Simulation summary

Q: What does rev-vdW-DF2 give for the reaction MoH2Cp2* → MoH2(Cp)* + (Cp)* on Mo(110) precovered with 11.4 H per nm² (1.75 nm² cell)?
A: The breaking Mo-C bond distance at the TS is 2.78 Å, the ν‡ (magnitude of the imaginary frequency, fixed slab) is 39 cm⁻¹, the Bader charge on the adsorbate in the transition state (net) is -1.34 e and the ZPE(TS) − ZPE(reactant state) is 0.01 eV.